Computed values

Formula & Symmetry & Case & Theory & Calculated bandgap [eV] \\
\hline
LaLi4Ag2 & I4/mmm & on the lattice of LaPd4Ag2 & HSEsol+SOC & 0.00 \\